DFT results

Q: What does PBEsol+U give for SrRhO6I (P312)?
A: The electron band mass is 1.11 m_0.

Task: estimate the Stillinger-Weber (force field) result for Si-III (under biaxial strain of -2.4% in the (001) plane).
Answer: energy difference ΔE with respect to the unstrained lattice 5.741 meV per atom and avg. in-plane stress (+ = tension) -2.180 GPa

Task: estimate the DD-r2SCANH result for Sr2STe (R-3m) (keeping the Ba2STe lattice).
Answer: calculated minimum direct band gap 3.462 eV

Q: What does GGA-PBEsol give for Mg4STe3 (P3m1)?
A: The electron band mass is 0.22 m_0.

Q: What does r2SCAN meta-GGA give for VTaC (P21/m) (on the lattice of TiTaC)?
A: The average DOS within approximately ±0.2 eV of the Fermi level is 0.393 states/eV per atom, the polarization-averaged intraband plasma energy is 2.655 eV and the orientation-averaged ρλ product is 24.97 10⁻¹⁶ Ω m².

Q: What does r2SCAN+D3(BJ)-ATM give for Ti3RuZn4 (P4/mmm)?
A: The average DOS within approximately ±0.2 eV of the Fermi level is 0.811 states/eV per atom.

Q: What does r2SCAN meta-GGA give for LaNiON (Pmmm)?
A: The V/N is 13.0 Å³ per atom.

Task: estimate the GGA-PBEsol result for Rb2LuScS4 (P-3m1).
Answer: static dielectric constant ε0 13.3

Task: estimate the GGA-PBEsol result for PtZnAg2 (P4mm).
Answer: formation energy from the elements -0.19 eV per atom

Q: What does HSE06+D3 give for TeP2O6F2 (P-3) (-0.5% biaxial strain in the (0001) plane)?
A: The V/N is 14.5 Å³ per atom.

Q: What does r2SCAN meta-GGA give for RbK3AuICl2 (Pm)?
A: The highest zone-center phonon frequency of the computed cell is 146.3 cm⁻¹ and the mixing energy relative to Rb4AuICl2 and K4AuICl2 in the P2/m structure is 4.653 meV per atom.

Q: What does SevenNet-0 (machine-learned potential) give for AlP (P42/mnm) (+0.5% biaxial strain in the (100) plane)?
A: The energy difference ΔE with respect to the unstrained lattice is 0.297 meV per atom and the avg. in-plane stress (+ = tension) is 0.454 GPa.

Task: estimate the MACE-MPA-0 (machine-learned potential) result for In2MnZnF6 (Fm-3m) (under biaxial strain of -1% in the (110) plane).
Answer: lowest Γ-point phonon frequency excluding acoustic modes (imaginary reported as negative) 14.28 cm⁻¹

Task: estimate the PBE0-1/3 result for Cu2S3 (Fdd2).
Answer: calculated energy gap 2.86 eV

Q: What does HSE06 hybrid DFT give for Zr3Pd4BiAs3 (I222)?
A: The formation energy from the elements is -0.86 eV per atom.

Q: What does WC give for CaLiSb (I4/mmm) (remark: without LO-TO splitting)?
A: The top zone-centre optical mode is 326 cm⁻¹.

Q: What does GGA-PBEsol give for TaV5Sn6 (Immm)?
A: The average DOS within approximately ±0.4 eV of the Fermi level is 0.745 states/eV per atom, the G_VRH is 72.50 GPa, the Hill-averaged Young's modulus is 182.0 GPa, the highest zone-center phonon frequency of the computed cell is 305.0 cm⁻¹, the mixing energy relative to VSn and TaSn in the P6/mmm structure is 14.36 meV per atom and the Poisson's ratio from the Hill-averaged bulk and shear moduli is 0.255.

Task: estimate the GGA-PBEsol result for Li2PdGa (F-43m).
Answer: average DOS within approximately ±0.2 eV of the Fermi level 0.360 states/eV per atom, average Fermi velocity 8.582 10⁵ m/s, G_VRH 31.71 GPa, Hill-averaged Young's modulus 83.65 GPa, C11 93.91 GPa and C12 68.56 GPa

Q: What does HSEsol give for FeS (P63/mmc)?
A: The lowest Γ-point phonon frequency excluding acoustic modes (imaginary reported as negative) is 158.1 cm⁻¹.

Q: What does GGA-PBEsol give for CaAuCuSi2 (F222)?
A: The average DOS within approximately ±0.4 eV of the Fermi level is 0.314 states/eV per atom and the highest zone-center phonon frequency of the computed cell is 438.1 cm⁻¹.

Q: What does r2SCAN+D4 give for Rb2Na2MgZn3P4 (Fmm2)?
A: The calculated energy gap is 1.07 eV.

Task: estimate the r2SCAN-L result for Hf3NbCN3 (Pmm2).
Answer: formation energy from the elements -1.57 eV per atom

Q: What does HSE06 hybrid DFT give for Cs2SnZn2Te4 (C2/m)?
A: The lowest Γ-point phonon frequency excluding acoustic modes (imaginary reported as negative) is 38.45 cm⁻¹.

Q: What does TM give for CuGaBr4 (C2)?
A: The V/N is 27.4 Å³ per atom.